Simulation summary

When an Al-for-Si substitution in MgNiSi (No. 139) (substitution level 1/10) is calculated with DFT (LDA), the density of states within about 0.4 eV of the Fermi level is 0.507 states/eV per atom.
We ran hybrid DFT (HSE06) on Ba3O9TaZr2 (No. 164) and found that its density of states within about 0.4 eV of the Fermi level is 0.173 states/eV per atom.
We ran vdW-DF3-opt2 on AsTe3Y4 (No. 65) and found that its density of states within about 0.4 eV of the Fermi level is 0.463 states/eV per atom.
We ran rev-vdW-DF2 on C6TaV5 (No. 12) and found that its density of states within about 0.4 eV of the Fermi level is 0.556 states/eV per atom.
We ran DFT-PBEsol on a neutral missing La atom (next to 4 Ba and 8 La) in BaLa4 (No. 139) (cell size N_atoms = 25) and found that its density of states within about 0.4 eV of the Fermi level is 1.560 states/eV per atom.
When a Li-for-Pd substitution in PdTa (No. 129) (substitution level 1/16) is calculated with rev-vdW-DF2, the density of states within about 0.4 eV of the Fermi level is 0.682 states/eV per atom.
When Rh5SiZr (No. 123) is calculated with hybrid DFT (HSE06), the density of states within about 0.4 eV of the Fermi level is 0.534 states/eV per atom.
We ran DFT (r2SCAN) on a neutral missing Sc atom (next to 5 Ag, 3 Ir and 6 Sc) in Ag3IrSc4 (No. 166) (cell size N_atoms = 32) and found that its density of states within about 0.4 eV of the Fermi level is 0.676 states/eV per atom.